Simulation summary

[r²SCAN+SOC] HfTi3C2N2 (space group C2/m): density of states N(E) averaged over approximately E_F ± 0.4 eV = 0.325 states/eV per atom
[HISS] AlB2-type manganese diboride (space group P6/mmm), point defect As_Mn, 1/8 substitution (remark: not the ground state): density of states N(E) averaged over approximately E_F ± 0.4 eV = 0.165 states/eV per atom, near-E_F spin polarization = -17.39 %, total spin magnetic moment of the cell = 27.97 μ_B, maximum local spin moment = 4.128 μ_B
[r²SCAN+SOC] A15 V3Pd, point defect Nb_V, 1/24 substitution: density of states N(E) averaged over approximately E_F ± 0.4 eV = 1.260 states/eV per atom
[GGA-PBEsol] PtPb2 (space group I4/mcm), Ag substituting for Pb, 1 in 16: density of states N(E) averaged over approximately E_F ± 0.4 eV = 0.482 states/eV per atom
[GGA-PBEsol] NbRh (space group Pmma): density of states N(E) averaged over approximately E_F ± 0.4 eV = 0.988 states/eV per atom
[HSE] IrPdZnSn (space group I-4m2): density of states N(E) averaged over approximately E_F ± 0.4 eV = 0.252 states/eV per atom
[mBEEF] SrCo2C2 (space group I4/mmm), Mn substituting for Co, 1 in 10: density of states N(E) averaged over approximately E_F ± 0.4 eV = 0.344 states/eV per atom
[r²SCAN+SOC] Pd2Se3 (space group R-3c), point defect Te_Se, 1/24 substitution: density of states N(E) averaged over approximately E_F ± 0.4 eV = 0.515 states/eV per atom
[r²SCAN] SrCaGaSi (space group Amm2), Ta substituting for Ca, 1 in 7: density of states N(E) averaged over approximately E_F ± 0.4 eV = 0.430 states/eV per atom
[HISS] L12 PtNi3: density of states N(E) averaged over approximately E_F ± 0.4 eV = 0.292 states/eV per atom, near-E_F spin polarization = -23.12 %, maximum local spin moment = 0.954 μ_B
[r²SCAN] L12 TaRh3, point defect Mg_Ta, 1/8 substitution: density of states N(E) averaged over approximately E_F ± 0.4 eV = 0.635 states/eV per atom
[GGA-PBEsol] Ta8VCrC8 (space group P4/m): density of states N(E) averaged over approximately E_F ± 0.4 eV = 0.379 states/eV per atom, near-E_F spin polarization = -5.86 %, maximum local spin moment = 0.970 μ_B
[HISS] WPt9In2 (space group P4/mmm), point defect V_In[0], supercell of 24 atoms: density of states N(E) averaged over approximately E_F ± 0.4 eV = 0.439 states/eV per atom
[mBEEF] V8GaC4 (space group P-1), neutral V vacancy (site 4 of 4), 26-atom cell: density of states N(E) averaged over approximately E_F ± 0.4 eV = 0.667 states/eV per atom
[HSEsol] Nb3Ni (space group Pm-3n): density of states N(E) averaged over approximately E_F ± 0.4 eV = 0.818 states/eV per atom
[GGA-PBEsol] VIn3Ga (space group R-3m): density of states N(E) averaged over approximately E_F ± 0.4 eV = 0.786 states/eV per atom, near-E_F spin polarization = -22.63 %, maximum local spin moment = 0.658 μ_B, ΔH_mix relative to VGa4 (Im-3m) and VIn4 (Im-3m) = 10.49 meV per atom